Calculated properties

Crystal & Symmetry & Functional & Remark & Formation energy per atom [eV per atom] \\
\hline
Cr₃MnSn₂ & P4mm & DFT (PBEsol) & - & 0.27 \\
YRu₂RhB₂ & Cmmm & revTPSS & doubtful: it includes the strain energy of another functional's geometry & -0.58 \\